Computed values

According to r2SCAN+rVV10, the SrTiO3(100) [Pm-3m]/PdS(001) [P4_2/m] interface, fit 3 has a work of separation (WoS) of 1.00 J m⁻², a minimum distance across the interface d_min of 2.07 Å and an interfacial dipole shift of -1.41 eV.

According to r2SCAN+rVV10, the HfIr3(111) [Pm-3m]/MgTiO3(01-12) [R-3] interface (remark: this method failed a lab check: work of separation) has a work of separation (WoS) of 2.20 J m⁻².

According to r2SCAN+rVV10, Fm-3m CaO(100) on R-3m RbLuO2(0001) has a work of separation (WoS) of 0.174 J m⁻², a minimum distance across the interface d_min of 3.51 Å and an interfacial dipole shift of 0.123 eV.

According to r2SCAN+rVV10, the InP(110) [F-43m]/BaAgP(10-10) [P6_3/mmc] interface has a work of separation (WoS) of 0.634 J m⁻², a minimum distance across the interface d_min of 2.37 Å and an interfacial dipole shift of 0.790 eV.

At the r2SCAN+rVV10 level, Im-3m Mo(100) on I4/mmm MoSi2(001) shows a work of separation (WoS) of 5.54 J m⁻², a minimum distance across the interface d_min of 2.68 Å and a contact potential difference (CPD) of -0.688 eV.

According to r2SCAN+rVV10, C2/c LaNbO4(110) on F-43m BAs(110) has a work of separation (WoS) of 0.442 J m⁻², a minimum distance across the interface d_min of 2.87 Å and an interfacial dipole shift of -0.527 eV.

According to r2SCAN+rVV10, the InSe(0001) [R3m]/MgB7(001) [Imma] interface has a work of separation (WoS) of 0.340 J m⁻², a minimum distance across the interface d_min of 2.80 Å and an interfacial dipole shift of 0.161 eV.

At the r2SCAN+rVV10 level, the Hf(10-10) [P6_3/mmc]/CoSn2(101) [I4/mcm] interface, fit 4 shows a work of separation (WoS) of 3.15 J m⁻², a minimum distance across the interface d_min of 2.45 Å and a contact potential difference (CPD) of -0.455 eV.

At the r2SCAN+rVV10 level, Pnnm FeAs2(101) on Fd-3m Ge(110) shows a work of separation (WoS) of 2.00 J m⁻², a minimum distance across the interface d_min of 2.41 Å and an interfacial dipole shift of 0.0672 eV.

According to r2SCAN+rVV10, C2/c LiTa3O8(110) on P2/c InTaO4(110) has a work of separation (WoS) of 1.74 J m⁻², a minimum distance across the interface d_min of 1.88 Å and an interfacial dipole shift of 1.62 eV.

According to r2SCAN+rVV10, the PrHg(110) [Pm-3m]/CdTe(110) [F-43m] interface (remark: this method failed a lab check: work of separation) has a work of separation (WoS) of 1.24 J m⁻².

At the r2SCAN+rVV10 level, the Si3Ge(110) [P-4m2] [diamond structure (100)]/ZnO(11-20) [P6_3mc] interface shows a work of separation (WoS) of 2.71 J m⁻², a minimum distance across the interface d_min of 1.63 Å and an interfacial dipole shift of -0.0356 eV.

At the r2SCAN+rVV10 level, the PtSe2(0001) [P-3m1]/Fe2B(101) [I4/mcm] interface shows a work of separation (WoS) of 1.37 J m⁻², a minimum distance across the interface d_min of 2.36 Å and a contact potential difference (CPD) of 0.718 eV.

According to r2SCAN+rVV10, the OsSi(110) [P2_13]/Si(110) [Fd-3m] interface has a work of separation (WoS) of 3.10 J m⁻², a minimum distance across the interface d_min of 2.27 Å and an interfacial dipole shift of 0.478 eV.

At the r2SCAN+rVV10 level, P63/m Sr3GaN3(0001) on Fm-3m CeO2(111) shows a work of separation (WoS) of 1.06 J m⁻², a minimum distance across the interface d_min of 2.08 Å and an interfacial dipole shift of -1.05 eV.

According to r2SCAN+rVV10, the Nb3S4(10-10) [P6_3/m]/CaSnO3(001) [Pnma] interface (remark: this method failed a lab check: work of separation) has a work of separation (WoS) of 2.07 J m⁻².